DFT results

Calculations on a substitutional palladium impurity at the hafnium site in monoclinic hafnia (space group P2_1/c, No. 14) (ground-state structure at each charge state q) with DFT-HSE06 (remark: not checked against measurements) yield a defect relaxation volume for q = 0 of -1.8 Å3, a slope of the defect formation energy versus biaxial strain in the (001) plane (tensile positive) for charge state 0 of 103 meV/% and a ∂E_form/∂ε for [100] uniaxial loading with free lateral relaxation, tensile strain positive, charge 0 of 2 meV/%.

Calculations on magnesium at an interstitial site in diamond cubic silicon (ground-state structure at each charge state q) with DFT-HSE06 yield a charge-state +1 relaxation volume, Fermi level pinned to the valence band edge of 12.2 Å3, a relaxation volume at charge +1, Fermi level at the bottom of the conduction band of 9.4 Å3, a linear strain dependence of the formation energy under in-plane biaxial tension on (001), defect charge +1, Fermi level pinned at the valence band edge of -94 meV/% and a formation energy change per unit tensile strain under [110] uniaxial stress, q = +1, EF at the valence band maximum of -44 meV/%.

With DFT-HSE06, we obtain for a substitutional copper impurity at the silicon site in 3C-silicon carbide (ground-state structure at each charge state q) (remark: not checked against measurements) a defect relaxation volume for q = 0 of 3.4 Å3, a slope of the defect formation energy versus biaxial strain in the (001) plane (tensile positive) for charge state 0 of -65 meV/% and a ∂E_form/∂ε for [110] uniaxial loading with free lateral relaxation, tensile strain positive, charge 0 of -34 meV/%.